First-principles data

Compound; Space group; Theory; Remark; Mixing energy relative to Li and Y in the P63/mmc structure [meV per atom]
Y3Li5; Amm2; PET-OMat-S (machine-learned potential); doubtful: the cell and its end members may not have kept one structure; 162.0